Calculations on Na interstitial near the SiO2/Si3N4 interface (2.9 Å into the amorphous SiO2 from interface 2, bonded to 6 O at charge +1) with r2SCAN meta-GGA (remark: one site in one model; shallow levels aren't counted) yield a stable charge across the gap of amorphous Si3N4 of 1 e.